Simulation summary

* ordered Hf0.5Zr0.5O2 (space group Pc), nearest-neighbor Al_Zr–Y_Hf pair, -2 charge state, polar o-phase, Hf and Zr ordered on alternate (001) planes: r2SCAN meta-GGA (remark: such values missed their lab check) initial-state O 1s binding-energy shift from the perfect crystal (one atom 4.1 Å from the defect's centre) -0.52 eV